Computed values

Within LDA, WO3 (tungsten oxide) in #129 (remark: without LO-TO splitting) is found to have an ω_max(Γ) of 1062 cm-1.

Within SevenNet-l3i5 (machine-learned potential), HfSn3O8 (hafnium tin oxide) in #12 (remark: without LO-TO splitting) is found to have an ω_max(Γ) of 735 cm-1.

Within PBEsol, ScCuS2 in P3m1 (-2.4% uniaxial strain along [0001], other dimensions held) (remark: without LO-TO splitting) is found to have an ω_max(Γ) of 387 cm-1.

Within revPBE+D3(BJ), a two-dimensional crystal of ZnCl2 (zinc chloride) (under an in-plane biaxial strain of -1%) (remark: without LO-TO splitting) is found to have an ω_max(Γ) of 285 cm-1.

TaVS5 (tantalum vanadium sulfide) in #38 was studied in SevenNet-0 (machine-learned potential) (remark: without LO-TO splitting), where its ω_max(Γ) equals 482 cm-1.

Ba2SrO3 in P-3m1 (at 4 GPa) was studied in PBE (remark: without LO-TO splitting), where its ω_max(Γ) equals 415 cm-1.

Within SevenNet-0 (machine-learned potential), Ta2CO in P-6m2 (remark: without LO-TO splitting) is found to have an ω_max(Γ) of 468 cm-1.

hexagonal InGaO3 was studied in PW91 (remark: without LO-TO splitting), where its ω_max(Γ) equals 633 cm-1.

Within PBE, Ba2TiSnO6 (barium titanium tin oxide) in #225 (remark: without LO-TO splitting) is found to have an ω_max(Γ) of 715 cm-1.

NaYAsBr in #160 ((0001) biaxial strain, ε = +2%) was studied in PET-OMAD-S (machine-learned potential) (remark: without LO-TO splitting), where its ω_max(Γ) equals 194 cm-1.

Within SevenNet-0 (machine-learned potential), Hf3Ti5Si8 (hafnium titanium silicide) in #25 (remark: doubtful: it relaxed to a cell whose proportions differ from the given one's by over 8%; without LO-TO splitting) is found to have an ω_max(Γ) of 351 cm-1.

Within PBE, Ge2SSe in #166 (remark: without LO-TO splitting) is found to have an ω_max(Γ) of 192 cm-1.